Calculated properties

Q: What does DFT (r2SCAN) give for AgAlF5 (space group Immm)?
A: The calculated band gap is 0.80 eV.

Q: What does hybrid DFT (HSE06) give for TlTcBr6 (space group C2/m, no. 12)?
A: The calculated band gap is 0.62 eV.